Computed values

Calculations on rhombohedral Ga$_{3}$GdO$_{6}$ (R3) (+2.4% uniaxial strain along [0001], other dimensions held) with PBEsol+SOC yield a largest spin moment on one atom of 6.737 μB and a largest orbital moment on one atom, in size of 0.018 μB.

With DFT-HSE06, we obtain for rhombohedral MoV$_{2}$TaO$_{6}$ (R3) (at 2.5 GPa) (remark: doubtful) a largest spin moment on one atom of 2.501 μB.

With LDA+U, we obtain for orthorhombic copper germanate (-1.5% uniaxial strain along [010]) (remark: not the ground state) a largest spin moment on one atom of 0.725 μB.

With DFT-PBEsol, we obtain for orthorhombic VRb$_{2}$Cl$_{3}$F (Immm) (+2.4% uniaxial strain along [001], other dimensions held) (remark: not the ground state) a largest spin moment on one atom of 2.320 μB, an energy relative to the unstrained cell of 1.847 meV/atom and a uniaxial stress, positive in tension of 0.922 GPa.